When LaCo2AlC (Cmcm) is calculated with r²SCAN, the electrons per atom (filled shells, Al 3p) is 2.3, the band centre from the Fermi level (filled shells, Al 3p) is -2.47 eV, the electrons per atom (filled shells, C 2p) is 3.1 and the band centre from the Fermi level (filled shells, C 2p) is -3.58 eV.